DFT results

r²SCAN run on Co4Ga8Ir (space group P4/mmm), (111) surface finished: work function φ = 4.45 eV
r2SCAN+rVV10 run on HgIn2SnAs4 (space group I-42m), (101) surface finished: surface energy per unit area = 0.72 J/m²
r²SCAN run on Al4FeOs2Ru3 (space group P4/mmm) finished: density ρ = 10.64 g/cc, energy relative to the most stable decomposition products = 25 meV/atom, cohesive energy per atom = 5.92 eV/atom, electronic DOS g(E_F) = 0.68 per eV per atom
r²SCAN run on AlMnRh2 (space group Fm-3m) finished: density ρ = 8.79 g/cc, cohesive energy per atom = 5.26 eV/atom, electronic DOS g(E_F) = 0.465 per eV per atom